First-principles data

Crystal; Case; Theory; Remark; Result
dried amorphous SiO2 surface with strained, exposed Si and a free OH density of 1.4 nm⁻²; "O atom (bonded to H and P; accepting an H bond from O, donating an H bond to O; one of 2 alike) of intact adsorbed BuPO3H2, coverage 0.69 per nm²"; PBEsol ΔSCF on r2SCAN+rVV10 geometries; "its lab check passed, but had no case like this; one small patch, and a learned potential made the glass; the surface is metastable, as it has a lower form; at best metastable, as a reacted form is lower"; "O 1s core-level binding energy (CLBE, from the surface's pre-adsorption vacuum level, aligned to one measured peak) 539.40 eV; ΔE_B(O 1s) relative to the substrate line 1.22 eV"
am-HfO2 with a surface OH concentration of 6.7 per nm²; "O atom (bonded to C and Si; O-C 1.41 Å, O-Si 1.68 Å) of intact adsorbed Si(OEt)4, coverage 0.84 per nm²"; r2SCAN ΔSCF on r2SCAN+rVV10 geometries; "its lab check passed, but had no case like this; one small patch, and a learned potential made the glass; a bond of the surface opens"; "O 1s core-level binding energy (CLBE, from the surface's pre-adsorption vacuum level, aligned to one measured peak) 536.44 eV; ΔE_B(O 1s) relative to the substrate line 2.09 eV; initial-state component of the O 1s binding energy shift with respect to the substrate line 0.63 eV; final-state contribution to the O 1s core-level shift relative to the substrate peak 1.46 eV"
hydroxylated cubic bixbyite Y2O3(111) (3.1 bridging OH/nm²); "surface O atom (bonded to H and 3 Y; level with the surface's top heavy atom; one of 3 alike)"; r2SCAN ΔSCF on r2SCAN+rVV10 geometries; its lab check passed, but had no case like this; "O 1s ionization potential (IP, relative to vacuum, aligned to one experimental line) 535.30 eV; ΔE_B(O 1s) relative to the substrate line 2.41 eV; initial-state component of the O 1s binding energy shift with respect to the substrate line 1.08 eV; final-state contribution to the O 1s core-level shift relative to the substrate peak 1.33 eV"
adsorbate-free Cu(111); "O atom (in Cl3MoO; bonded to Mo) of the adsorbed product of the step MoOCl4 → MoOCl3* + Cl*, coverage 1.14 per nm²"; PBEsol ΔSCF on r2SCAN+rVV10 geometries; "its lab check passed, but had no case like this; may be in another magnetic state; the product may have lower forms"; O 1s core-level binding energy (CLBE, Fermi-level reference, aligned to one measured peak) 530.21 eV